{"compound": "beta-Ga2O3", "space_group": "C2/m", "system": "C on O's site, charge +1, spin 1/2, on the O site with 3 Ga at a mean 1.87 Å, about Cs symmetry, nucleus: O with 1 C at 1.45 Å and 2 Ga at 1.99 to 2.00 Å, 1.45 Å from the atom with the most spin", "method": "hybrid DFT (HSE06)", "remark": "this charge is never the stable one", "a_iso(¹⁷O) [MHz]": -6.16, "¹⁷O anisotropic HFCC A_aniso (A∥ = A_iso + 2A_aniso) [MHz]": -11.8, "¹⁷O quadrupole coupling constant [MHz]": -7.40, "asymmetry parameter of the electric-field-gradient (EFG) tensor": 0.01, "∫(ρ↑ − ρ↓) dV over the atom's Voronoi cell [electrons]": 0.063, "atomic s spin population ρ_s (PAW sphere) [electrons]": 0.001}
{"compound": "cubic Y2O3", "space_group": "Ia-3", "system": "Y monovacancy, charge +1, spin 1, on the Y site with 6 O at a mean 2.28 Å, about C1 symmetry, nucleus: O with 3 Y at 2.15 to 2.23 Å, 3.14 Å from the atom with the most spin", "method": "PBEsol on HSE06 geometries", "remark": "the state is in doubt", "a_iso(¹⁷O) [MHz]": -3.43, "¹⁷O anisotropic HFCC A_aniso (A∥ = A_iso + 2A_aniso) [MHz]": -10.1, "∫(ρ↑ − ρ↓) dV over the atom's Voronoi cell [electrons]": 0.140}
{"compound": "baddeleyite-type HfO2", "system": "Nb-for-Hf substitution, charge -1, spin 1, about C1 symmetry, nucleus: O with 3 Hf at 2.12 to 2.23 Å and 1 Nb at 2.22 Å, 2.22 Å from the atom with the most spin", "method": "hybrid DFT (HSE06)", "a_iso(¹⁷O) [MHz]": 0.48, "¹⁷O anisotropic HFCC A_aniso (A∥ = A_iso + 2A_aniso) [MHz]": -2.16, "¹⁷O quadrupole coupling constant [MHz]": -0.78, "asymmetry parameter of the electric-field-gradient (EFG) tensor": 0.76, "∫(ρ↑ − ρ↓) dV over the atom's Voronoi cell [electrons]": 0.058, "net p-electron spin within the atom's projector augmented-wave sphere [electrons]": 0.010}
{"compound": "α-quartz SiO2", "system": "N-for-O substitution, charge 0, spin 1/2, about C1 symmetry, nucleus: O with 2 Si at 1.61 Å, 2.79 Å from the atom with the most spin", "method": "r2SCAN on HSE06 geometries", "remark": "in a test radical the isotropic part was over 25% off the all-electron value", "a_iso(¹⁷O) [MHz]": 1.08, "¹⁷O anisotropic HFCC A_aniso (A∥ = A_iso + 2A_aniso) [MHz]": -0.78}
{"compound": "rutile SnO2", "space_group": "P42/mnm", "system": "Ga on Sn's site, charge +1, spin 1, about C2v symmetry, nucleus: O with 1 Ga at 1.98 Å and 2 Sn at 2.09 Å, 2.8 Å from the atom with the most spin, mean of 2 alike", "method": "DD-PBE0 on HSE06 geometries", "a_iso(¹⁷O) [MHz]": -3.22, "¹⁷O anisotropic HFCC A_aniso (A∥ = A_iso + 2A_aniso) [MHz]": -2.94, "¹⁷O quadrupole coupling constant [MHz]": 6.35, "∫(ρ↑ − ρ↓) dV over the atom's Voronoi cell [electrons]": 0.048}
{"compound": "monoclinic ZrO2", "system": "H in an interstitial position, charge 0, spin 1/2, about C1 symmetry, nucleus: O with 4 Zr at 2.15 to 2.26 Å, 3.88 Å from the atom with the most spin", "method": "r2SCAN on HSE06 geometries", "remark": "this charge is never the stable one; in a test radical the isotropic part was over 25% off the all-electron value", "a_iso(¹⁷O) [MHz]": -2.82, "¹⁷O anisotropic HFCC A_aniso (A∥ = A_iso + 2A_aniso) [MHz]": -2.83}
{"compound": "α-Al2O3", "system": "complex of a C-for-Al substitution and an Al monovacancy, charge -1, spin 1/2, about C1 symmetry, nucleus: O with 3 Al at 1.77 to 1.86 Å, 3.14 Å from the atom with the most spin", "method": "PBEsol on HSE06 geometries", "a_iso(¹⁷O) [MHz]": -5.59, "¹⁷O anisotropic HFCC A_aniso (A∥ = A_iso + 2A_aniso) [MHz]": -10.7, "¹⁷O quadrupole coupling constant [MHz]": 1.51, "∫(ρ↑ − ρ↓) dV over the atom's Voronoi cell [electrons]": 0.070}
{"compound": "bixbyite In2O3", "system": "Cu-for-In substitution, charge -1, spin 1/2, on the In site with 6 O at a mean 2.19 Å, about C2 symmetry, nucleus: O with 3 In at 2.13 to 2.18 Å and 1 Cu at 2.17 Å, 2.17 Å from the atom with the most spin, mean of 2 alike", "method": "PBEsol on HSE06 geometries", "a_iso(¹⁷O) [MHz]": -26.3, "¹⁷O anisotropic HFCC A_aniso (A∥ = A_iso + 2A_aniso) [MHz]": -13.7, "¹⁷O quadrupole coupling constant [MHz]": 0.57, "∫(ρ↑ − ρ↓) dV over the atom's Voronoi cell [electrons]": 0.086}
{"compound": "InGaZnO4", "space_group": "P2/m", "system": "Li-for-Zn substitution, Ga and Zn ordered in rows, charge +1, spin 1, about C1 symmetry, nucleus: O with 1 Ga at 1.91 Å, 1 Li at 1.97 Å and 1 Zn at 2.03 Å, with the most spin, mean of 2 alike", "method": "r2SCAN on HSE06 geometries", "remark": "in a test radical the isotropic part was over 25% off the all-electron value", "a_iso(¹⁷O) [MHz]": -42.1, "¹⁷O anisotropic HFCC A_aniso (A∥ = A_iso + 2A_aniso) [MHz]": -51.3}
{"compound": "wurtzite ZnO", "space_group": "P6_3mc", "system": "complex of a Cu-for-Zn substitution and a Zn monovacancy, charge -1, spin 1, about Cs symmetry, nucleus: O with 1 Cu at 1.91 Å and 3 Zn at 2.01 to 2.03 Å, 1.91 Å from the atom with the most spin, mean of 2 alike", "method": "DD-PBE0 on HSE06 geometries", "a_iso(¹⁷O) [MHz]": -25.5, "¹⁷O anisotropic HFCC A_aniso (A∥ = A_iso + 2A_aniso) [MHz]": -17.2, "¹⁷O quadrupole coupling constant [MHz]": -4.07, "∫(ρ↑ − ρ↓) dV over the atom's Voronoi cell [electrons]": 0.213}
{"compound": "ordered Hf0.5Zr0.5O2", "space_group": "Pc", "system": "Al-for-Zr substitution, polar orthorhombic phase, Hf and Zr in alternate (001) planes, charge +1, spin 1, about C1 symmetry, nucleus: O with 1 Al at 2.03 Å and 2 Hf at 2.17 to 2.32 Å, with the most spin, mean of 2 alike", "method": "DD-PBE0 on HSE06 geometries", "remark": "a lower, rearranged state exists", "a_iso(¹⁷O) [MHz]": -22.5, "¹⁷O anisotropic HFCC A_aniso (A∥ = A_iso + 2A_aniso) [MHz]": -59.9, "¹⁷O quadrupole coupling constant [MHz]": -13.0, "∫(ρ↑ − ρ↓) dV over the atom's Voronoi cell [electrons]": 0.794}